Computed values

Si vacancy with added H near the interface of pseudomorphic Si0.75Ge0.25 on Si(001), z = 3.4 Å into Si, with z = 0 at interface 1 by HSE (remark: one site in one model; this method missed its lab check) => isotropic hyperfine coupling constant A_iso of the 29Si nucleus with the most spin density, charge state 0 -287.9 MHz